Simulation summary

crystal  case  functional  remark  thermochemical threshold energy at 0 K [eV]
the gas-phase ion-pair formation e⁻ + BMe(OH)2 → B(OH)2⁺ + CH3⁻ + e⁻  -  CCSD(T)//ωB97X-D3(BJ)  not checked against measurements  11.23
the gas-phase ion-pair formation e⁻ + PMe2(OSiMe3) → PMe(OSiMe3)⁺ + CH3⁻ + e⁻  -  PBE0-D3(BJ)//ωB97X-D3(BJ)  not checked against measurements  9.93
ionizing collision of an electron with a free CHFClI molecule producing CHClI + F⁺ + 2e  -  CCSD(T)//ωB97X-D3(BJ)  -  21.83
the gas-phase ion-pair formation e⁻ + Ga(OH)3 → Ga(OH)2⁺ + OH⁻ + e⁻  -  B2GP-PLYP-D3(BJ)//ωB97X-D3(BJ)  not checked against measurements  10.35
ionizing collision of an electron with a free ScH2(NH2) molecule producing ScH(NH2) + H⁺ + 2e  -  PBE0-D3(BJ)//ωB97X-D3(BJ)  not checked against measurements  16.62
gas-phase dissociative electron attachment e⁻ + As(OMe)2 → As(OMe)⁻ + OCH3  -  r2SCAN-D4//ωB97X-D3(BJ)  not checked against measurements  2.02
gas-phase negative ion formation via e⁻ + CH2Br2 → CH2Br + Br⁻  -  CCSD(T)//ωB97X-D3(BJ)  not checked against measurements  -0.55
ion-pair process e⁻ + MoO2Cl2(OH2) → [MoO2Cl2]⁻ + [H2O]⁺ + e⁻ (gas phase)  -  r2SCAN-D4//ωB97X-D3(BJ)  not checked against measurements  10.28
dipolar dissociation (DD) channel e⁻ + B(NCO)3 → [NCO]⁻ + [B(NCO)2]⁺ + e⁻ (gas phase)  -  ωB97M-V//ωB97X-D3(BJ)  not checked against measurements  8.69
F⁻ formation from gaseous CF3SO3H by electron-induced ion-pair dissociation, leaving CF2SO2OH⁺  parent molecule: trifluoromethanesulfonic acid  CCSD(T)//ωB97X-D3(BJ)  not checked against measurements  10.89
gas-phase dissociative ionization e⁻ + RhCp → Rh + Cp⁺ + 2 e⁻  -  CCSD(T)//ωB97X-D3(BJ)  not checked against measurements; a ground state's spin is unsure; an atom's spin-orbit lowering may be too small  11.70
gas-phase dissociative ionization e⁻ + InCl(NMe3) → In(NMe3) + Cl⁺ + 2 e⁻  -  CCSD(T)//ωB97X-D3(BJ)  not checked against measurements  17.49
the gas-phase dissociative electron attachment e⁻ + IrCl2 → IrCl + Cl⁻  -  ωB97M-V//ωB97X-D3(BJ)  not checked against measurements  0.33
gas-phase electron-impact dissociative ionization TiCl(OH) + e⁻ → OH⁺ + TiCl + 2e⁻  -  r2SCAN-D4//ωB97X-D3(BJ)  not checked against measurements  18.17
gas-phase ion-pair formation e⁻ + Si(OMe)3(StBu) → Si(OMe)2(StBu)⁺ + OCH3⁻ + e⁻  -  PBE0-D3(BJ)//ωB97X-D3(BJ)  not checked against measurements  9.30
gas-phase dissociative ionization e⁻ + Hf(OMe)4(OH2) → Hf(OMe)3(OH2) + OCH3⁺ (rearranged) + 2 e⁻  -  ωB97M-V//ωB97X-D3(BJ)  not checked against measurements  12.32
gas-phase dissociative electron attachment e⁻ + IrCp(C2H4)2 → Ir(C2H4)2⁻ + Cp  -  r2SCAN-D4//ωB97X-D3(BJ)  not checked against measurements  2.76
gas-phase dissociative electron attachment e⁻ + Ti(CH2SiMe3)Cl3 → Ti(CH2SiMe3)Cl2⁻ + Cl  -  ωB97M-V//ωB97X-D3(BJ)  not checked against measurements  2.28
SeOCl⁻ + Cl dissociation channel of electron attachment to an isolated SeOCl2 molecule  -  r2SCAN-D4//ωB97X-D3(BJ)  not checked against measurements; a ground state's spin is unsure  0.20
the gas-phase ion-pair formation e⁻ + AlMe2(OCH2CF3) → AlMe(OCH2CF3)⁺ (rearranged) + CH3⁻ + e⁻  -  ωB97M-V//ωB97X-D3(BJ)  not checked against measurements  9.54
gas-phase dissociative electron attachment e⁻ + GeMe3(OH) → GeMe3⁻ + OH  -  ωB97M-V//ωB97X-D3(BJ)  not checked against measurements  3.33
gas-phase dissociative electron attachment e⁻ + InMe(OSiH3) → In(OSiH3)⁻ + CH3  -  r2SCAN-D4//ωB97X-D3(BJ)  not checked against measurements  0.05
O⁻ formation from gaseous TiOF2 by electron-induced ion-pair dissociation, leaving TiF2⁺  -  PBE0-D3(BJ)//ωB97X-D3(BJ)  not checked against measurements  13.01
ionizing collision of an electron with a free InF2Br molecule producing InF2 + Br⁺ + 2e  -  B2GP-PLYP-D3(BJ)//ωB97X-D3(BJ)  not checked against measurements  14.78
the gas-phase dissociative electron attachment e⁻ + MgBr(NH2) → Mg(NH2)⁻ + Br  -  PBE0-D3(BJ)//ωB97X-D3(BJ)  not checked against measurements  3.14
I-atom loss on electron ionization of gaseous CHI (products: CH⁺ + I + 2 e⁻)  -  ωB97M-V//ωB97X-D3(BJ)  a ground state's spin is unsure  13.28
the gas-phase dissociative ionization e⁻ + TiCl4(CO) → TiCl3(CO)⁺ + Cl + 2 e⁻  -  r2SCAN-D4//ωB97X-D3(BJ)  not checked against measurements  11.45
gas-phase dissociative ionization e⁻ + SiH3(Me-amd) → SiH2(Me-amd) + H⁺ + 2 e⁻  Me-amd: N,N'-dimethylacetamidinato  B2GP-PLYP-D3(BJ)//ωB97X-D3(BJ)  not checked against measurements  17.37
the gas-phase dissociative ionization e⁻ + CH3CHFCH3 → CH3CHFCH2⁺ (rearranged) + H + 2 e⁻  parent molecule: 2-fluoropropane  CCSD(T)//ωB97X-D3(BJ)  -  11.30
the gas-phase dissociative ionization e⁻ + GeMe(OH)2 → Ge(OH)2 + CH3⁺ + 2 e⁻  -  CCSD(T)//ωB97X-D3(BJ)  not checked against measurements  10.77
gas-phase dissociative electron attachment e⁻ + B(tBu)Cl2 → BCl2⁻ + tBu  -  PBE0-D3(BJ)//ωB97X-D3(BJ)  not checked against measurements  2.73
the gas-phase dissociative ionization e⁻ + Al(iPr)3 → Al(iPr)2 + iPr⁺ + 2 e⁻  -  ωB97M-V//ωB97X-D3(BJ)  not checked against measurements  10.34